[r²SCAN] tetragonal LaIrSi (P4/nmm, No. 129): theoretical band gap = 0.16 eV [lab value: LaIrSi (LaIrSi (ZrOS) type, P213): band gap 0 eV (a metal, no gap)]